Calculated properties

[r2SCAN (our DFT code, four layers)] oxygen adsorbed on a single atomic layer of platinum on palladium (111) subjected to +2% strain: energy of adsorption of additional oxygen from 1/2 up to 1 monolayer coverage = 0.29 eV
[HSE06 (VASP, free layers: 2, layers: 4)] oxygen on a monolayer of Co on Ir(111) at -4.8% strain: energy of adsorption of additional oxygen from 1/2 up to 1 monolayer coverage = -0.92 eV
[r2SCAN (VASP, four layers)] oxygen on a monolayer of Tc on Co on Ru(0001): energy of adsorption of additional oxygen from 1/2 up to 1 monolayer coverage = -3.19 eV